Formula; System; Theory; Remark; Stable charge with the Fermi level at the VBM of monolayer WSe2 [e]; Stable charge with the Fermi level at the CBM of monolayer WSe2 [e]
interstitial H atom close to the interface of amorphous HfO₂ with single-layer WSe₂; 5.3 Å into the amorphous HfO2 from interface 1, bonded to 1 O at charge +1, bonded to 3 Hf at charge -1; r²SCAN+rVV10; "one site in one model; shallow levels aren't counted; its depth differs with its charge"; 1; -1